Computed values

S₂Te₂TiW (P6̄m2, no. 187), uniaxial strain ∥ [112̄0]: -1% / r2SCAN+rVV10 (remark: without LO-TO splitting) / highest zone-center phonon frequency: 371 cm-1